Calculated properties

Task: estimate the HSE06 result for V_O defect in the interface region of a-Al2O3 on a-In3GaZn2O8 (3-coordinated site (all Al) in amorphous Al2O3, 1.4 Å away from interface 2) (remark: one site in one model).
Answer: total spin moment in charge state 0 0.00 Bohr magnetons and shortest Al···Al separation across the vacancy, charge state 0 2.60 Å

Task: estimate the HSE06 result for an adatom of Na on free-standing monolayer 1T-HfS2 (remark: such sites, shapes and spins missed their lab check).
Answer: total magnetic moment (spin only) in charge state +1 0.0 Bohr magnetons, dNN(Na–S), q = +1 2.81 Å, Na height above the top atomic layer in charge state +1 1.89 Å and net atomic charge of Na from Bader analysis, charge state +1 0.91 e

Task: estimate the r2SCAN+rVV10 result for free-standing pristine monolayer 1H-MoS2 (in a periodic sheet of 81 atoms).
Answer: net spin magnetic moment μs 0.00 Bohr magnetons and radius of the widest straight channel through the sheet (to the nuclei) 1.83 Å

Q: What does HSE06 give for a vacancy of Sb in free-standing monolayer antimonene (buckled honeycomb) (remark: the spin is unsure; such sites, shapes and spins missed their lab check)?
A: The total magnetic moment (spin only) in charge state -1 is 2 Bohr magnetons.

Q: What does HSE06 give for substitutional Mn on the Se site in freestanding 2H-WSe2 monolayer (remark: may be a broken-symmetry spin state; such sites, shapes and spins missed their lab check)?
A: The total magnetic moment (spin only) in charge state +1 is 4 Bohr magnetons, the total magnetic moment (spin only) in charge state 0 is 3 Bohr magnetons and the total magnetic moment (spin only) in charge state -1 is 4 Bohr magnetons.

Task: estimate the HSE06 result for the In_B–H_ad complex in free-standing monolayer h-BN (remark: such sites, shapes and spins missed their lab check).
Answer: total magnetic moment (spin only) in charge state +1 0.0 Bohr magnetons, dNN(In–N), q = +1 1.97 Å, net atomic charge of In from Bader analysis, charge state +1 1.61 e, dNN(H–N), q = +1 1.02 Å, net atomic charge of H from Bader analysis, charge state +1 0.42 e and total magnetic moment (spin only) in charge state 0 1 Bohr magnetons

Task: estimate the HSE06 result for O on an outer site of N in free-standing monolayer WSi2N4 (remark: such sites, shapes and spins missed their lab check).
Answer: total magnetic moment (spin only) in charge state +1 0.0 Bohr magnetons, dNN(O–Si), q = +1 1.80 Å, net atomic charge of O from Bader analysis, charge state +1 -1.70 e, total magnetic moment (spin only) in charge state 0 1 Bohr magnetons, dNN(O–Si), q = 0 1.69 Å and net atomic charge of O from Bader analysis, charge state 0 -1.75 e

Q: What does HSE06 give for N on O's site with added F near the interface of amorphous SiO2 on amorphous InGaZnO4 (model 2) (3.5 Å into the amorphous InGaZnO4 from interface 1) (remark: one site in one model)?
A: The total spin moment in charge state +2 is 0.00 Bohr magnetons.